Simulation summary

## HfZrGe$_2$O$_8$ (space group C2/m)
WC results
calculated smallest direct gap: 1.429 eV

## SnSb$_2$Te$_4$ (space group R$\bar{3}$m), at 1.5 GPa
HSEsol results
calculated smallest direct gap: 0.279 eV

## PbFI, two-dimensional crystal, -1% uniaxial strain in its plane, at right angles to a shortest lattice vector
N12-SX results
calculated smallest direct gap: 3.725 eV
energy relative to the unstrained cell: 0.646 meV/atom
uniaxial stress, positive in tension: -0.449 N/m

## Na$_2$LiMoO$_3$F$_3$ (space group R3)
optB88-vdW results
calculated smallest direct gap: 4.163 eV

## Pb$_3$Zn$_2$Se$_2$Te$_3$ (space group Imm2)
MS1 results
remark: doubtful: the gap is so narrow that the bands may be crossed or inverted
calculated smallest direct gap: 0.868 eV

## Bi$_2$WO$_6$ (space group Aea2), -3% biaxial strain in the (001) plane
r2SCANh results
calculated smallest direct gap: 3.224 eV

## C10H10Fe (space group P21/c), at 1 GPa
evGW0@r2SCAN results
calculated smallest direct gap: 5.188 eV

## SnHg$_3$Se$_4$ (space group I$\bar{4}$2m), +1% uniaxial strain along [100]
GGA-PBEsol results
remark: doubtful: the gap is so narrow that the bands may be crossed or inverted
calculated smallest direct gap: 0.995 eV

## 8H-SiC, -1.6% biaxial strain in the (11-20) plane
HSE results
calculated smallest direct gap: 3.847 eV
hole mass (harmonic mean over directions): 0.555 m_e
energy relative to the unstrained cell: 9.803 meV/atom
mean in-plane stress, positive in tension: -9.659 GPa
experiment: unstrained SiC (3C, F-43m): smallest direct gap = 6.0 eV (298 K); unstrained SiC (phase not stated): hole mass = 1 m_e (mean value)

## alpha-WO$_3$ (space group P4/nmm)
BLYP results
calculated smallest direct gap: 0.703 eV
experiment: WO3 (P21/c): smallest direct gap = 3.5 eV (direct optical gap, photoelectrochemical)

## pseudowollastonite-type SrSiO$_3$, -1.5% biaxial strain in the (010) plane
PBE0 results
calculated smallest direct gap: 7.263 eV

## tetragonal BaTiO$_3$ (space group P4mm)
GW (G0W0 from PBEsol) results
calculated smallest direct gap: 3.809 eV
experiment: smallest direct gap = 3.05 eV (tetragonal, single crystal, 298 K, from k^2 extrapolation, optical absorption edge)